Simulation summary

DFT-r2SCAN run on OsAl (Pm-3m), free-standing 1.82 nm thick (111) film, 21 atomic layers, both faces Al-terminated finished: separation of atomic planes 1 and 2 from the top after relaxation = 0.780 Å, separation of atomic planes 2 and 3 from the top after relaxation = 0.830 Å, separation of atomic planes 3 and 4 from the top after relaxation = 0.935 Å
DFT-r2SCAN run on copper dialuminide (I4/mcm, tetragonal), free-standing 0.75 nm thick (101) film, 12 atomic layers thick, terminated on each side by Al 0.34 Å above the next Cu plane before relaxation, ordered top-side Cl adsorption at 4.3×10¹⁴ atoms/cm² finished: separation of atomic planes 1 and 2 from the top after relaxation = 0.163 Å, separation of atomic planes 2 and 3 from the top after relaxation = 0.500 Å, separation of atomic planes 3 and 4 from the top after relaxation = 1.082 Å
DFT-r2SCAN run on triniobium aluminide (Pm-3n, cubic), free-standing 1.76 nm thick (100) film, 13-atomic-layer film, mixed Al–Nb termination at each surface (remark: magnetic here, unlike the bulk, perhaps spuriously) finished: separation of atomic planes 1 and 2 from the top after relaxation = 1.059 Å, separation of atomic planes 2 and 3 from the top after relaxation = 1.414 Å, separation of atomic planes 3 and 4 from the top after relaxation = 1.308 Å
DFT-r2SCAN run on PdSi (Pnma), free-standing 1.23 nm thick (001) film, 16 atomic layers, both faces Si-terminated and cut 0.73 Å above the next Pd layer finished: separation of atomic planes 1 and 2 from the top after relaxation = 0.697 Å, separation of atomic planes 2 and 3 from the top after relaxation = 0.639 Å, separation of atomic planes 3 and 4 from the top after relaxation = 0.659 Å